First-principles data

Zr2RuPtGe2 (space group Pmc21) by MS-PBEl (remark: doubtful: it includes the strain energy of another functional's geometry) → energy relative to the composition-weighted average of ZrRuGe and ZrPtGe in their Pnma forms 1.939 meV/atom